Simulation summary

According to DFT-PBEsol, a neutral Li vacancy (next to 8 Li) in Li3Sb (space group Fm-3m) (64-atom cell, Li-rich) (remark: doubtful) has a ΔEf of 0.80 eV.